With MACE-MPA-0 (machine-learned potential), we obtain for the P_N defect in delta′-Ti₂N (1/10 substitution) a ΔE_sub of 3.21 eV. With SevenNet-0 (machine-learned potential), we obtain for the (001) surface of MgHg₂ intermetallic (I4/mmm) (8.8-Å-thick slab) a surface energy per unit area of 0.26 J/m^2. Calculations on ZrTiSe2Te2 (Pm) with PBE+D3(BJ) yield a formation energy of -1.00 eV per atom. Calculations on Ti substituting for Al (6-fold site) in InGaAl2Sb4 (P222) (1 in 8) with DFT (PBE) yield a N(E) within ~0.4 eV of EF of 0.438 states/eV per atom. With r2SCAN meta-GGA, we obtain for the Zr_Ca defect in C14 CaMg₂ (1/12 substitution) a N(E) within ~0.4 eV of EF of 0.652 states/eV per atom. Calculations on the (110) surface of CoCu₂ intermetallic (I4/mmm) (5.2-Å-thick slab) with DFT (PBEsol) yield a surface energy per unit area of 2.19 J/m^2. With r2SCAN meta-GGA, we obtain for the Cu_Pt defect in K₂PtC₂ (potassium platinum carbide) (P3̄m1) (1/6 substitution) (remark: doubtful) a ΔE_sub of 1.67 eV. Calculations on HfMoN₂ (hafnium molybdenum nitride) (P6̄m2) with DFT (PBE) yield a formation energy of -0.90 eV per atom. Calculations on ordered Si₀.₅Ge₀.₅(112̄0) surface (R3̄m) (hydrogen-terminated film, 9.9 Å thick) with HSE06 hybrid DFT yield a computed band gap of 1.62 eV. Experimentally, Si0.5Ge0.5 (alloy, amorphous) has an optical gap of 1.45 eV (film, hydrogenated a-Si,Ge:H, about 50 at.% Ge, glow discharge, Tauc plot). Calculations on a freestanding sheet of HfZrSnSe₆ (hafnium zirconium tin selenide) (P312) (3-layer slab) with optB88-vdW (remark: doubtful) yield a work function φ of 5.91 eV. With LAK, we obtain for the V_Zn× defect (next to 3 Se and 1 Te) in Zn₃SSeTe (P3m1) ((0001) biaxial strain ε = +0.75% (indexed on the ordered crystal's axes), 24 atoms per cell, elemental reference states) (remark: doubtful: it includes the strain energy of another functional's geometry) a defect formation energy of 3.07 eV. Calculations on the Bi_Se defect (site 1 of 2) in 4Hb-TaSe₂ (P6₃/mmc) (1/24 substitution) with PBE+D3(BJ) yield a N(E) within ~0.4 eV of EF of 0.546 states/eV per atom. Calculations on the (001) surface of B20 MnSi (P213) (8.9 Å film) with WC (remark: doubtful: it includes the strain energy of another functional's geometry) yield a surface energy per unit area of 2.46 J/m^2. Calculations on the V_Si× defect (site 3 of 5) in Co₂Ni₂Si₇Ge (Fmm2) (24-atom host supercell, chemical potentials taken from the elemental phases) with DFT (PBEsol) (remark: doubtful: it includes the strain energy of another functional's geometry) yield a defect formation energy of 2.46 eV. Calculations on MgZn₂O₃ (magnesium zinc oxide) (P3m1) with DFT (PBE) yield a lattice parameter a of 3.294 Å and a lattice parameter c of 15.75 Å. Calculations on the W_Ta× defect in a sheet of TaWS₄ (tantalum tungsten sulfide) (36-atom host supercell, chemical potentials taken from the elemental phases) with DFT-LDA yield a defect formation energy of 0.51 eV. Calculations on the Hf_Pb× defect in Pb₂HfTiO₆ (lead hafnium titanium oxide) (Amm2) (30-atom host supercell, chemical potentials taken from the elemental phases) with r2SCAN meta-GGA (remark: doubtful: it includes the strain energy of another functional's geometry) yield a defect formation energy of -1.94 eV. With MACE-MPA-0 (machine-learned potential), we obtain for CsKNO8Br (F222) a mean atomic volume of 19.1 Å^3/atom. Calculations on CdHgSeTe (P3m1) with SevenNet-l3i5 (machine-learned potential) yield a formation energy of -0.34 eV per atom. Calculations on NdY intermetallic (R3̄m) with DFT (PBE) (remark: not the ground state) yield a mean atomic volume of 33.6 Å^3/atom. With r2SCAN meta-GGA, we obtain for the V_Se× defect in Cd₃HgSTe₂Se (Cm) (32-site supercell) a mean outward relaxation of the nearest neighbours around the defect of -0.171 Å and a largest displacement of a host atom of 2.100 Å. Calculations on ordered In₀.₅Al₀.₅P(100) surface (P4̄m2) (14.0-Å-thick slab) with r2SCAN meta-GGA yield a nearest-neighbor distance averaged over all atoms of 2.422 Å, an extent of the slab's atomic coordinates along the surface normal of 12.74 Å and a minimum distance between any two atoms of 2.320 Å. With DFT (PBE), we obtain for the (100) surface of Nb3B2 (P4/mbm) (6.2 Å film) a work function φ of 3.87 eV. As measured, Nb3B2 (P4/mbm) has a work function of 3.37 eV (298 K). Calculations on TaGeSi(0001) surface (P3₂12) (6.6-Å-thick slab) with DFT (PBEsol) yield a work function φ of 4.30 eV.